DFT results

## wurtzite AlN [P63mc], Be on Al's site next to C on N's site, charge 0, atom: Be with 3 N at 1.72 Å, part of the defect
PBEsol ΔSCF on r²SCAN geometries results
remark: such values missed their lab check, which had only other elements
core-level Be 1s binding-energy shift (relative to Be on Al's site at charge -1): 0.87 eV